crystal, space group, system, functional, remark, result
GaAl3P3Sb, Pmm2, -, GFN1-xTB (tight binding), without LO-TO splitting, highest optical phonon frequency at Γ 414 cm-1
In5AlAs6, P3m1, uniaxial strain ∥ [1-100]: -1.5%, PBEsol, -, energy difference ΔE with respect to the unstrained lattice 1.269 meV/atom; longitudinal stress in uniaxial tension (+) or compression (−) -1.049 GPa